With r²SCAN+rVV10, we obtain for Bi2O2Se [I4/mmm] (remark: with a line 68% as strong at 168 cm⁻¹) a dominant Raman peak position (120–400 cm⁻¹ window) of 370 cm^-1. With DFT (r2SCAN), we obtain for AlHoO3 perovskite (remark: with a line 72% as strong at 304 cm⁻¹) a dominant Raman peak position (120–400 cm⁻¹ window) of 355 cm^-1. Calculations on RbC3O3 [C2/m] with r²SCAN+rVV10 (remark: with a line 74% as strong at 368 cm⁻¹) yield a dominant Raman peak position (120–400 cm⁻¹ window) of 124 cm^-1. Calculations on tetragonal Al2Ca3O6 [I4/mmm] with DFT (r2SCAN) (remark: with a line 99% as strong at 300 cm⁻¹) yield a dominant Raman peak position (120–400 cm⁻¹ window) of 130 cm^-1. Calculations on Ba3Hf2O7 [I4/mmm] with DFT (r2SCAN) (remark: with a line 76% as strong at 131 cm⁻¹) yield a dominant Raman peak position (120–400 cm⁻¹ window) of 202 cm^-1. Calculations on monoclinic Ta2O13Se4 [Pc] (window: 120 400) with r²SCAN+rVV10 yield a dominant Raman peak position (120–400 cm⁻¹ window) of 231 cm^-1, a Raman scattering efficiency of the strongest peak in the 120–400 cm⁻¹ range of 235.0 10⁻⁹ per cm and steradian, a total Raman scattering efficiency in the 120–400 cm⁻¹ range (excluding LO modes) of 1118.8 10⁻⁹ per cm and steradian, a Raman area ratio A_peak/A_total (strongest peak within 120–400 cm⁻¹ over full spectrum) of 9 % and a highest zone-centre vibrational wavenumber excluding the longitudinal-optical (LO) shift of 992 cm^-1.